DFT results

PBEsol gives Pb4Zr2Sb2O13 (Imm2) (-1.2% uniaxial strain along [100]) a CBM effective mass of 0.35 m_e. PBEsol predicts that PbZrO3 (I4/mcm) has a CBM effective mass of 0.30 m_e. PBE gives Zn3P2O8 (C2/c) (+2.4% uniaxial strain along [010], other dimensions held) a CBM effective mass of 0.44 m_e. PBEsol gives MgGeZnO3 (P3m1) (on the lattice of MgCdZnO3) a CBM effective mass of 0.45 m_e.